DFT results

crystal  space group  functional  total magnetic moment per atom [Bohr magnetons per atom]
Si4OCl4  #38  r2SCAN+D4  0.0
LiAlSn  P63mc  r2SCAN meta-GGA  0.0
U2NiGa6  #225  r2SCAN meta-GGA  0.0
pseudowollastonite (calcium metasilicate)  #15  r2SCAN meta-GGA  0.0